Computed values

monoclinic Eu2(CN2)Cl2 (C2/m) by r2SCAN → electron effective mass m* 1.50 m₀
monoclinic Ta2Nb7 (C2/m) by r2SCAN → stiffness matrix element C11 222 GPa, stiffness matrix element C12 156 GPa, stiffness matrix element C13 167 GPa, stiffness matrix element C22 226 GPa, stiffness matrix element C23 159 GPa, stiffness matrix element C33 219 GPa
LaRhSn (C2/m), 119Sn Mössbauer spectrum by r2SCAN → δ_IS (Sn, rel. to CaSnO3 or SnO2) 1.81 mm/s, quadrupole splitting ΔE_Q of Sn 1.45 mm/s, principal EFG component V_zz at the Sn site -16.0 ×10²¹ V/m², asymmetry parameter η of the Sn EFG tensor 0.75
RbTl2HoBr6 (R3) by HSE06 (remark: 4f levels left out) → calculated energy band gap 4.81 eV